We ran PBE+D3(BJ) on orthorhombic Ge1 O4 Si1 (Pmn2$_{1}$) (remark: doubtful: it includes the strain energy of another functional's geometry) and found that its ΔE$_{f}$ is -2.04 eV per atom.

When tetragonal Br1 Cl1 Cs2 (P4/mmm) is calculated with TPSS, the volume per atom is 39.7 Å³ per atom.

We ran HSE06@PBE on a (110) film of MgSiN2 (about 10 Å thick (on the ordered crystal's own axes), with Be for the outermost Mg) and found that its calculated direct band gap is 4.274 eV.

When orthorhombic H1 I1 Li2 O1 (Pnma) is calculated with PBE+D4 (remark: doubtful: it includes the strain energy of another functional's geometry), the ΔE$_{f}$ is -1.57 eV per atom.

When monoclinic Mo1 Si2 Ti1 (P2$_{1}$/m) is calculated with vdW-DF-cx, the average DOS within approximately ±0.2 eV of the Fermi level is 0.554 states/eV per atom.

We ran vdW-DF2 on the (10-10) surface of HfZr2N3 (P-3m1) (5.6 Å film) (remark: doubtful: it includes the strain energy of another functional's geometry) and found that its γ$_{surf}$ is 2.23 J m⁻².

When Sc2AlGaO6 (Cm) is calculated with PBEsol (remark: doubtful: it includes the strain energy of another functional's geometry), the mixing enthalpy with respect to Cm ScAlO$_{3}$ and Cm ScGaO$_{3}$ is -9.970 meV per atom.

We ran HSE06 on a (11$\bar{2}$0)-oriented surface of rhombohedral Hg2 Mg3 S4 Se1 (R3m) (8.2 Å thick layer) and found that its calculated band gap is 2.45 eV.

We ran PBEsol on a (10$\bar{1}$0)-oriented surface of hexagonal Cl3 Cs1 Mg1 (P6$_{3}$/mmc) (12.5 Å thick layer) and found that its IP is 6.22 eV.

When CaMg7Si4 (P-43m) is calculated with r2SCAN, the calculated largest gap near E$_{F}$ is 0.642 eV and the calculated ε(lowest unoccupied) − ε(highest occupied) is 0.642 eV.

When a (110)-oriented surface of zinc-blende CdTe (4.7 Å thick layer) is calculated with LDA, the IP is 5.64 eV. When the (110) surface of CdTe (F-43m) is measured, the ionisation energy is 5.78 eV ((110) face, photothreshold).

When a (010)-oriented surface of monoclinic S1 Se1 Te2 Zn4 (Cm) (10.4 Å thick layer) is calculated with r2SCAN (remark: doubtful: it includes the strain energy of another functional's geometry), the γ$_{surf}$ is 0.33 J m⁻².

When hexagonal N2 V1 W1 (P$\bar{6}$m2) is calculated with PBE, the bulk modulus is 352 GPa.

When a (11$\bar{2}$0)-oriented surface of trigonal As1 Ga1 In1 Sb1 (P3m1) (8.7 Å thick layer) is calculated with PBE, the CBM depth below vacuum is 3.95 eV.

When rhombohedral Li2 Na2 Nb3 O12 Ta1 (R3) is calculated with LDA (remark: doubtful: it includes the strain energy of another functional's geometry), the ΔE$_{f}$ is -2.97 eV per atom.

When the (101) surface of TiSb2 (I4/mcm) (8.7 Å film) is calculated with r2SCAN+SOC (remark: doubtful: it includes the strain energy of another functional's geometry), the γ$_{surf}$ is 0.91 J m⁻².

When the (010) surface of SnGeO4 (Cmmm) (13.1 Å film) is calculated with r2SCAN, the CBM depth below vacuum is 6.34 eV.

We ran PBE on a bromine atom occupying a sulfur lattice site in orthorhombic Li2 S1 (Immm) ((110)-oriented, in-plane biaxial strain of +3.6%, 1 of 8 sites doped) and found that its substitution energy E$_{sub}$ is 1.88 eV.

When a (11$\bar{2}$0)-oriented surface of hexagonal Co1 Fe1 (P$\bar{6}$m2) (6.2 Å thick layer) is calculated with PBE (remark: doubtful), the vacuum work function is 4.44 eV.

We ran r2SCAN on a (100)-oriented surface of orthorhombic Pt1 Si2 Ti1 (Pmn2$_{1}$) (8.0 Å thick layer) and found that its vacuum work function is 4.42 eV.

When the (100) surface of Mn2Fe2Co (C2/m) (17.2 Å film) is calculated with PBEsol, the nearest-neighbor distance averaged over all atoms is 2.381 angstrom, the separation of the film's two opposite outermost atomic planes is 16.02 angstrom and the min. internuclear distance is 2.368 angstrom.

We ran PBE+D3(BJ) on an antimony atom occupying a tellurium lattice site in trigonal Hf1 S1 Te1 (P3m1) (site fraction 1/9) and found that its a is 3.717 angstrom, its length of lattice vector c is 6.270 angstrom, its mean dopant-site bond length (CN = 3) is 2.936 angstrom and its relative change in volume per atom is -0.649 %.

We ran r2SCAN on Sb substituting for Ir in RuIrO4 (Cmmm) (1 in 4) (remark: doubtful: two programs disagree under PBEsol) and found that its substitution energy E$_{sub}$ is -1.65 eV.

We ran vdW-DF2 on neutral fluorine in an interstitial position in orthorhombic H1 In1 O2 (Pmn2$_{1}$) (cell size N$_{atoms}$ = 32) and found that its total spin moment m$_{s}$ of the cell is 1 Bohr magnetons and its maximum spin magnetic moment on a single atom is 0.310 Bohr magnetons.